Calculations on SiGe2 [#58] with PBEsol yield an average DOS within approximately ±0.2 eV of the Fermi level of 0.339 states/eV per atom.
With PBE, we obtain for Ru [#229] an average DOS within approximately ±0.2 eV of the Fermi level of 2.020 states/eV per atom and a mean Fermi velocity ⟨v_F⟩ of 3.587 10⁵ m/s.